First-principles data

crystal, space group, system, theory, remark, result
beta-germanium diselenide, -, "Ga_Ge, at (0.33, 0.69, 0.23), Wyckoff 4e, for the growth condition that minimizes the defect's E_f", r2SCAN+rVV10 with HSE06 band edges, -, formation energy E_f of the defect with charge +1 for a Fermi level at the top of the valence band 0.70 eV; formation energy E_f of the defect with charge 0 for a Fermi level at the top of the valence band 0.87 eV; formation energy E_f of the defect with charge -1 for a Fermi level at the top of the valence band 1.49 eV
calcium ferrite-type magnesium aluminate, -, Mgᵢ, r2SCAN with HSE06 band edges, further charges may be stable, "PL FWHM (300 K, hole capture, initial charge +1) 0.88 eV"
V2AlC MAX phase, P63/mmc, dilute W solute, DFT (r2SCAN), it replaces V, ΔH_soln (at solute saturation) 0.21 eV; ΔV 2.2 Å³ per solute atom
r-boron monosulfide, -, Vac_S, DD-RSH-CAM, -, trap level E_t − E_v (2+/1+) 0.07 eV; trap depth E_c − E_t (2+/1+) 3.26 eV; trap level E_t − E_v (1+/0) 0.68 eV; trap depth E_c − E_t (1+/0) 2.65 eV; trap level E_t − E_v (0/2−) 1.55 eV; trap depth E_c − E_t (0/2−) 1.78 eV
AgInTeS, I212121, "(101) surface, ending in Te over In, from the bulk band edges", r2SCAN+rVV10, -, ionization energy 5.51 eV
B₂C₂Sc (001), "Pbam, orthorhombic", half a plane of Sc termination above B₂C₂, DFT (r2SCAN), -, WF 3.03 eV
Ba2TeSe2, I4/mmm, "Cl on Se's site, in the growth that favours it most", r2SCAN+rVV10 with HSE06 band edges, -, defect formation energy at mid-gap 0.99 eV
AuMn₄Ti₅, "P4/mmm, tetragonal", "neutral Vac_Au, gold-rich environment", DFT (r2SCAN), -, E_f 1.64 eV
ZnRhF5, C2/c, interstitial H, r2SCAN with HSE06 band edges, -, trap level E_t − E_v (1+/0) 2.01 eV; trap depth E_c − E_t (1+/0) 1.22 eV
Nb0.233Ni0.767B, Cmcm, random alloy, DFT (r2SCAN), "The cell didn't keep the structure that is given, since its atoms moved up to 1.1 Å from their sites, so its values are those of a distorted form", avg. interatomic distance for bonded Nb–B pairs 2.34 Å; avg. interatomic distance for bonded Ni–B pairs 2.23 Å
Cl₁₂NiSc₇ (314̄2), "R3̄, rhombohedral", "Sc termination above NiSc₅Cl₁₂, from the bulk band edges", DFT (r2SCAN), -, E_vac − E_CBM 3.25 eV
corundum alumina, -, "interstitial carbon diffusion, net charge +4", hybrid DFT (HSE06), "r2SCAN's barrier changed by +0.65 eV from the smaller supercell to the larger, so it may not be converged in the cell's size; r2SCAN's value in the smaller cell, where this and the later corrections are taken, differs from the larger cell's by 0.65 eV; this method missed its lab check", 3D migration barrier 4.10 eV
lithium sodium carbonate (NaLiCO₃), "P1, triclinic", "(011) surface, Na termination above O, from the bulk band edges", hybrid DFT (HSE06), -, E_vac − E_CBM -0.64 eV
As₂O₈SrZn₂, "P2₁/c, monoclinic", "Sr_Zn, at (0.43, 0.07, 0.72), Wyckoff 4e, for the growth condition that minimizes the defect's E_f", r2SCAN with HSE06 band edges, -, defect formation energy at mid-gap 1.20 eV
silicon (Si), -, Ge_Si-Hᵢ pair, hybrid DFT (HSE06), -, metastable trap level E_t − E_v (1+/0) 0.96 eV; metastable trap depth E_c − E_t (1+/0) 0.18 eV; metastable trap level E_t − E_v (0/1−) 0.49 eV; metastable trap depth E_c − E_t (0/1−) 0.65 eV
GaPSiSr₂, "P2₁/m, monoclinic", Vac_Ga, hybrid DFT (HSE06), -, trap level E_t − E_v (1+/0) 0.43 eV; trap depth E_c − E_t (1+/0) 0.01 eV
IrLaNSi (001), "P4/nmm, tetragonal", N termination above La, DFT (r2SCAN), -, half the trace of the surface stress tensor (tensile positive) 2.1 N/m
NbPd₂, "Immm, orthorhombic", dilute limit of Se doping, DFT (r2SCAN), it replaces Pd; with a chemical potential of -0.63 eV for the replaced atom, solution enthalpy referenced to the pure solute element 0.07 eV
La₂O₆PdZn, "P2₁/c, monoclinic", "Oᵢ, at the chemical potentials of the host's decomposition phases", r2SCAN with HSE06 band edges, further charges may be stable, defect formation energy at mid-gap 2.67 eV
BaMoO3(SeO3), P21/c, "(11-1) surface, ending in O over BaOSe and O, from the bulk band edges", hybrid DFT (HSE06), -, E_vac − E_CBM 2.78 eV
O₁₃Sc₂Te₅ (001), "P1̄, triclinic", "Te (out of TeO) termination above O (out of TeO) and O, from the bulk band edges", hybrid DFT (HSE06), -, ionization energy 5.91 eV
IrLa₂O₅ (101), "I4/m, tetragonal", O termination above O and La, DFT (r2SCAN), -, sphere-integrated magnetisation of the outermost iridium atoms 1.10 μ_B
wurtzite GaN, P63mc, C on Ga's site next to a vacancy of N, hybrid DFT (HSE06), C_Ga–v_N can rearrange into a lower defect, defect magnetic moment μ in the q = +4 state 0 μ_B; defect magnetic moment μ in the q = +2 state 0 μ_B; defect magnetic moment μ in the q = +1 state 1 μ_B; defect magnetic moment μ in the q = 0 state 0 μ_B
2H-SiC, P63mc, Co on Si's site, r2SCAN with HSE06 band edges, -, "PL FWHM (300 K, hole capture, initial charge -1) 0.37 eV"
lanthanum diarsenide (LaAs₂), "Cc, monoclinic", self-localized hole, DFT (r2SCAN), no self-trapped carrier was found, polaron self-trapping energy 0.00 eV
CCr₂LaSi₂ (101), "P4/mmm, tetragonal", half a plane of CrC termination above Si, DFT (r2SCAN), -, WF 4.29 eV
NbS3-HP, P21/m, "(100) surface, ending in S over S, Nb, 2 S and S", r2SCAN+rVV10, -, WF 6.16 eV
ferroelectric lithium tantalate, -, Hf_Li, hybrid DFT (HSE06), -, trap level E_t − E_v (3+/2+) 4.82 eV; trap depth E_c − E_t (3+/2+) 0.59 eV
Ba₂Ge₂Te₅ (100), "Pna2₁, orthorhombic", "Te termination above Ge and Te, from the bulk band edges", r2SCAN+rVV10, -, E_vac − E_CBM 4.07 eV
AgMoO₆P (001), "P2₁/c, monoclinic", "Ag (out of AgO₂) termination above half a plane of O, O, 2 O (out of AgO₂) and AgMo₂OP, from the bulk band edges", hybrid DFT (HSE06), -, E_vac − E_CBM 4.15 eV
AlCuMg₂Se₄, "I4̄2m, tetragonal", F_Se, r2SCAN with HSE06 band edges, -, number of unpaired electrons per defect of charge +1 0.00; number of unpaired electrons per defect of charge 0 1; number of unpaired electrons per defect of charge -1 0.00
HfₓNb₁₋ₓO₂ (x = 0.875), "P2₁/c, monoclinic", random solid solution, DFT (r2SCAN), -, mean abs. μ_spin in Nb spheres 0.42 μ_B